Simulation summary

When P on Si's site next to a vacancy of Si in α-quartz SiO2 [P3221] (net spin 2 μB at charge +1 and 1 μB at charge 0) is calculated with HISS + one-dimensional multiphonon theory with HSE06 coupling (remark: one vibration describes it poorly; other routes probably dominate; such values missed their lab check badly, and real capture can be far faster), the electron capture cross section by direct multiphonon emission at room temperature for the defect in charge state +1 is 1.7e-16 cm².
When a Zn atom (bonded to 4 O; 3.47 Å from the defect) at interstitial H (charge +1; as a hydroxyl; nearest metals In at 2.6 Å, Zn at 2.7 Å, In at 2.8 Å, Zn at 2.9 Å and In at 3.0 Å) in amorphous In-Ga-Zn oxide (In:Ga:Zn = 1:2:1) is calculated with LAK on r2SCAN geometries (remark: such values missed their lab check; a learned potential made the glass), the ⁶⁷Zn C_Q is -25.1 MHz.
When CH2OH adsorbed on Ru(10-15) precovered with 1.2 chd per nm² (1.69 nm² cell, chd: 1,3-cyclohexadiene) is calculated with optB88-vdW//rev-vdW-DF2 (remark: the same calculation in rev-vdW-DF2 missed its lab check on clean surfaces), the ΔE_form with CH4, H2O and H2 gases as the energy reference is 0.64 eV.
We ran r2SCAN + T-matrix and Boltzmann transport on cobalt at the indium position in ZnInGaO4 [R3m, rhombohedral] (ordered model, charge +1, 1 unpaired electron, no free-carrier scattering, 1e20 defects/cm³, averaged over directions) (remark: this method missed its lab check on dopants that give free carriers; the defect's scattering is probably a little low; leaves out scattering by the defect's spin or reorientation; the change in the bonds probably reaches beyond the atoms calculated; the real, disordered material conducts heat much less well) and found that its phonon thermal conductivity at room temperature with defect-induced force-constant changes but no mass difference is 21.9 W m-1 K-1.
We ran r2SCAN with semicore states on a Zn atom (bonded to 5 O at 1.89 to 2.37 Å) in amorphous indium gallium zinc oxide with an atomic ratio of In:Ga:Zn = 5:1:6 (defect-free, quenched sample 7) (remark: such values missed their lab check; a learned potential made the glass) and found that its ⁶⁷Zn C_Q is -14.5 MHz.
When an oxygen self-interstitial adjacent to zirconium at the hafnium position in m-HfO2 (charge +1, spin 1/2, about C1 symmetry, nucleus: O with 2 Hf at 2.06 to 2.13 Å, 1 Zr at 2.10 Å and 1 O at 2.20 Å, 2.2 Å from the atom with the most spin) is calculated with HSE06 (remark: this charge is never the stable one), the ¹⁷O isotropic hyperfine coupling constant is -33.5 MHz, the uniaxial hyperfine constant b of the oxygen-17 nucleus (A∥ = a + 2b) is -32.9 MHz, the ¹⁷O quadrupolar coupling constant CQ is -2.07 MHz, the asymmetry parameter η is 0.52, the local spin population from Voronoi analysis is 0.193 electrons and the integrated s spin density inside the atomic PAW sphere is 0.005 electrons.
When In-substituted 3C-SiC (F-43m) at a doping level of 1.8×10²¹ atoms/cm³ (3.7% of C lattice positions) (periodic array of neutral dopants, at the undoped r2SCAN lattice, no spin-orbit coupling) is calculated with r²SCAN (remark: not checked against measurements), the computed mean height above the valence band edge of the minority-spin impurity band in the forbidden gap is 1.37 eV, the computed low-energy edge of the spin-minority impurity band (IB) in the forbidden gap, measured from the VB top is 0.94 eV, the computed upper edge of the minority-spin impurity band in the gap, measured from the valence band maximum is 2.39 eV, the occupation of the minority-spin impurity band in the band gap is 95 %, the dopant (In) contribution to the spin-minority defect band in the gap is 34 % and the weight of the minority-spin in-gap impurity band on the neighbors of In is 29 %.
We ran HSE06 on an oxygen monovacancy adjacent to silicon at the zirconium position in baddeleyite (ZrO2) (charge -1, spin 1/2, on the O site with 3 Zr at a mean 2.09 Å, about C1 symmetry, nucleus: Zr with 6 O at 2.03 to 2.31 Å and 1 Si at 2.77 Å, 2.77 Å from the atom with the most spin) (remark: the isotropic part is numerically unsure by about 3 MHz; the isotropic part lacks core polarization) and found that its A(⁹¹Zr) principal value (smallest in magnitude) is -4.87 MHz, its intermediate-magnitude principal value of the ⁹¹Zr hyperfine tensor is 5.29 MHz and its largest-magnitude principal value of the ⁹¹Zr hyperfine tensor is -29.8 MHz.
We ran PBEsol ΔSCF on r2SCAN+rVV10 geometries on a Co atom (in C6H5CoO; bonded to 6 C, and to 4 Cu of the surface) of the adsorbed product of the step CoCp(CO)2 → Co(C5H5)(CO)* + CO* on adsorbate-free Cu (110) facet (coverage 0.93 per nm²) (remark: its lab check passed, but had no case like this; its calibration, in a metal, may not carry over; the product may have lower forms; less sure for a transition metal in a compound) and found that its BE(Co 2p3/2) relative to the Fermi edge with single-line experimental calibration is 778.48 eV.
When the hydrogen interstitial adjacent to nitrogen at the oxygen position in MgO [Fm-3m, cubic] (charge +1, Cs but nearly C3v symmetry, local vibrational mode: the highest of 3, mainly a stretch of N-H) is calculated with r²SCAN, the deuterium isotopic shift Δν in the harmonic approximation (D substituted for the defect H) is -889.3 cm^-1, the ν(H)/ν(D) (harmonic, H → D at the defect) is 1.367 and the isotopic shift in harmonic frequency on replacing the defect's ¹⁴N with ¹⁵N is -7.5 cm^-1.
We ran rev-vdW-DF2 on Ti_W in free-standing monolayer 2H-WSe2 under 2% biaxial compressive strain (remark: such values missed their lab check) and found that its (-1/-2) defect level above the top of the valence band is 1.42 eV, its (-1/-2) defect level below the bottom of the conduction band is 0.13 eV and its vacuum-aligned ε(-1/-2) is -3.82 eV.
We ran PBEsol on polar orthorhombic (Pca21) HfO2 with Al on 12.5% of the cation sites and compensating vacancies on 3.12% of the O sites (clamped to the polar phase's (001) plane at -2% biaxial strain, in its own lowest orientation, one quasi-random Hf28Al4O62 cell) (remark: not checked against measurements; a more distorted form of the stress-free polar phase is lower) and found that its energy above the polar Pca2_1 film is -10.6 meV per formula unit.
We ran rev-vdW-DF2 on atomic H adsorbed on Al-terminated Al3Ta(110) precovered with 17.9 Ta per nm² (1.4 nm² cell) (remark: this method missed its lab check on clean surfaces) and found that its H2(g)-referenced formation energy is -1.12 eV and its weakening of adsorption relative to the clean surface (positive if weaker) is -1.18 eV.
We ran PBE0-D3(BJ)//ωB97X-D3(BJ) on the gas-phase protolysis SiH2Cl2 + HBr → SiHBrCl2 + H2 and found that its enthalpy of reaction at 298 K is -76.0 kJ mol⁻¹.
We ran r2SCAN+rVV10//rev-vdW-DF2 on NiCl2 adsorbed on the H-precovered (2.6 nm⁻²), Ni/Si-terminated NiSi(111) surface (1.16 nm² cell) (remark: the same calculation in rev-vdW-DF2 missed its lab check on clean surfaces; the layer rearranges into a higher form than its reference, and a lower one may exist; it may split as it lands) and found that its surface binding energy of the adsorbate, Eb (negative if bound) is -3.90 eV and its weakening of adsorption relative to the clean surface (positive if weaker) is 0.15 eV.
We ran HISS on zinc at the yttrium position in cubic Y2O3 (on the Y site with 6 O neighbours at a mean 2.28 Å, net spin 0 μB at charge -1 and 1 μB at charge -2) (remark: it has rearranged away from the named sites; one charge is never the lowest (negative U)) and found that its ΔQ (-1/-2) is 5.42 amu^½ Å and its maximum displacement of any atom between the q = -1 and q = -2 geometries is 0.61 Å.